When a Ga atom (in ClGa; bonded to Cl, and to 2 O of the surface) of the adsorbed product of the step O-GaCl2* + H → O-GaCl* + HCl (earlier: GaCl3 monomer binds at O-H and loses Cl as HCl) on α-cristobalite SiO2(101) slab with single (Q3) silanols at a coverage of 4.9 nm⁻² (surface concentration Γ = 0.61 nm⁻²) is calculated with r²SCAN+rVV10 (remark: the product may have lower forms), the bond length d(Ga-Cl) is 2.20 angstrom, the shortest adsorbate–surface Ga–O distance is 1.82 angstrom, the maximum Ga–O bond distance to the substrate is 2.16 angstrom and the height relative to the topmost heavy atom of the surface before adsorption is 1.0 angstrom.